First-principles data

| formula | symmetry | system | theory | result |
|---|---|---|---|---|
| PtSbSe | P213 | - | r2SCAN meta-GGA | superconducting temperature at other mu star (0.10) 1.5 K; superconducting temperature at other mu star (0.16) 0.44 K |
| Cr<sub>2</sub>InMnO<sub>6</sub> | P1 | evaluated at temperature T = 600 K | r²SCAN+U | lattice thermal conductivity 4.9 W/(m K); isotopically pure lattice thermal conductivity 4.9 W/(m K); lattice thermal conductivity in 100 nm grains 3.5 W/(m K); lattice thermal diffusivity 1.3 mm²/s; isochoric heat capacity 3.63 MJ/(m³ K); heat capacity weighted anharmonic linewidth percent of frequency 3.0 |